MgB2 (magnesium diboride) [P6/mmm] (on the lattice of YB2) was studied in PBEsol, where its calculated energy gap equals 0.00 eV. Experiment gives unstrained MgB2 (phase not stated) a band gap of 0 eV (a metal, no gap).
AlB2-type TiB2 [P6/mmm] (+2% biaxial strain in the (0001) plane) was studied in PBEsol, where its perpendicular strain ε⊥ along the (0001) normal equals -0.908 %.